Simulation summary

Cd5ZnO6 [P-3m1], neutral Cd vacancy (site 1 of 3), 36-atom cell
functional: r²SCAN
total magnetization of the cell: 1.997 Bohr magnetons
largest atomic spin magnetic moment: 0.201 Bohr magnetons

monoclinic ZrO<sub>2</sub>, neutral Zr vacancy defect (VZr), 24-atom cell
functional: PBEsol
total magnetization of the cell: 4 Bohr magnetons
largest atomic spin magnetic moment: 0.713 Bohr magnetons

ordered AlAs<sub>0.5</sub>Sb<sub>0.5</sub> [P1], neutral Sb vacancy defect (VSb) (site 3 of 3), 24-atom cell
functional: RPBE
remark: doubtful
total magnetization of the cell: 0.418 Bohr magnetons
largest atomic spin magnetic moment: 0.156 Bohr magnetons

BiNbO4 [Pnna], Ge substituting for Bi, 1 in 8
functional: PBEsol
total magnetization of the cell: 1 Bohr magnetons
largest atomic spin magnetic moment: 0.117 Bohr magnetons

wurtzite AlAs [P63mc], Ge substituting for Al, 1 in 18
functional: LAK
remark: doubtful
total magnetization of the cell: 0.250 Bohr magnetons
largest atomic spin magnetic moment: 0.035 Bohr magnetons

GaAlN2 [Pmc21], neutral Ga vacancy, 32-atom cell
functional: r²SCAN
total magnetization of the cell: 3 Bohr magnetons
largest atomic spin magnetic moment: 0.484 Bohr magnetons

BP [R3m], C at the P position (CP), 1 in 25
functional: PBEsol
remark: doubtful
total magnetization of the cell: 0.000 Bohr magnetons
largest atomic spin magnetic moment: 0.000 Bohr magnetons

ScTaO4 [C2/c], neutral Ta vacancy, 24-atom cell
functional: r2SCAN+rVV10
total magnetization of the cell: 5 Bohr magnetons
largest atomic spin magnetic moment: 1.022 Bohr magnetons

In2Al2P3As [R3m], neutral In vacancy (next to 4 P), 32-atom cell
functional: PBE
remark: doubtful: the moment doesn't fit the electron count, so bands are partly filled on this k-mesh
total magnetization of the cell: 1.131 Bohr magnetons
largest atomic spin magnetic moment: 0.292 Bohr magnetons

GaAlO3 [R3], Pb substituting for Ga (6-fold site), 1 in 8
functional: PBE
total magnetization of the cell: 0.924 Bohr magnetons
largest atomic spin magnetic moment: 0.252 Bohr magnetons

CuPt-ordered Ga<sub>0.5</sub>Al<sub>0.5</sub>As, neutral As vacancy defect (VAs) (next to 3 Al and 1 Ga), 64-atom cell
functional: PBE+D4
remark: doubtful
total magnetization of the cell: 0.500 Bohr magnetons
largest atomic spin magnetic moment: 0.113 Bohr magnetons

ordered Sc<sub>0.25</sub>Ga<sub>0.25</sub>Al<sub>0.5</sub>N [Pm], Cd at the Ga position (CdGa), 1 in 4
functional: LDA+U
total magnetization of the cell: 0.998 Bohr magnetons
largest atomic spin magnetic moment: 0.111 Bohr magnetons

willemite-II Si<sub>3</sub>N<sub>4</sub> [I-43d], neutral N vacancy defect (VN), 28-atom cell
functional: LDA
total magnetization of the cell: 1 Bohr magnetons
largest atomic spin magnetic moment: 0.198 Bohr magnetons

ordered Mg<sub>0.5</sub>Zn<sub>0.5</sub>O [P3m1], Ga at the Zn position (GaZn) (site 3 of 3), 16.7% Ga
functional: PW91
remark: doubtful
total magnetization of the cell: 0.222 Bohr magnetons
largest atomic spin magnetic moment: 0.044 Bohr magnetons

Zn<sub>3</sub>SeTe<sub>2</sub> [Cmc2<sub>1</sub>], neutral Zn vacancy defect (VZn) (site 1 of 3), 24-atom cell
functional: PBE
remark: doubtful
total magnetization of the cell: 0.357 Bohr magnetons
largest atomic spin magnetic moment: 0.065 Bohr magnetons

barium scandium tantalum oxide Ba<sub>2</sub>ScTaO<sub>6</sub> [Amm2], P at the O position (PO) (next to 2 Ta), 16.7% P
functional: r²SCAN
total magnetization of the cell: 1 Bohr magnetons
largest atomic spin magnetic moment: 0.352 Bohr magnetons

cubic AlF<sub>3</sub>, neutral Al vacancy defect (VAl), 32-atom cell
functional: r²SCAN
total magnetization of the cell: 3 Bohr magnetons
largest atomic spin magnetic moment: 0.402 Bohr magnetons

PbCl2-type SnCl<sub>2</sub>, Al at the Sn position (AlSn), 12.5% Al
functional: LDA
total magnetization of the cell: 0.995 Bohr magnetons
largest atomic spin magnetic moment: 0.141 Bohr magnetons

HInO<sub>2</sub> [Pmn2<sub>1</sub>], neutral In vacancy defect (VIn), 32-atom cell
functional: PBEsol
total magnetization of the cell: 3 Bohr magnetons
largest atomic spin magnetic moment: 0.558 Bohr magnetons

ordered Mg<sub>0.5</sub>Cd<sub>0.25</sub>Zn<sub>0.25</sub>O [Pm], Cu at the Zn position (CuZn), 1 in 4
functional: PW91
total magnetization of the cell: 1 Bohr magnetons
largest atomic spin magnetic moment: 0.568 Bohr magnetons

ordered W<sub>0.5</sub>Mo<sub>0.5</sub>Se<sub>2</sub> [P-6m2], As at the Se position (AsSe) (next to 3 Mo), 1 in 16
functional: rVV10
remark: doubtful
total magnetization of the cell: 0.218 Bohr magnetons
largest atomic spin magnetic moment: 0.031 Bohr magnetons

kotoite (Mg<sub>3</sub>B<sub>2</sub>O<sub>6</sub>), Hg at the B position (HgB), 25% Hg
functional: PBE+D3(BJ)
total magnetization of the cell: 1 Bohr magnetons
largest atomic spin magnetic moment: 0.197 Bohr magnetons

ordered Ge<sub>0.0625</sub>Si<sub>0.9375</sub> [Cm], neutral Si vacancy defect (VSi) (site 14 of 15), 48-atom cell
functional: r²SCAN
remark: doubtful: the moment doesn't fit the electron count, so bands are partly filled on this k-mesh
total magnetization of the cell: 1 Bohr magnetons
largest atomic spin magnetic moment: 0.217 Bohr magnetons

RbLaS₂ [#166], As_S, 1 in 14
functional: PBEsol
total magnetization of the cell: 1 Bohr magnetons
largest atomic spin magnetic moment: 0.442 Bohr magnetons